According to r2SCAN, the barium iron tin oxide BaFe2SnO6 [P4/mmm] (lattice parameters set to PbFe2SnO6 values) has an electron spin polarization in an energy window around EF of 30.26 % and a maximum local spin moment of 3.371 Bohr magnetons.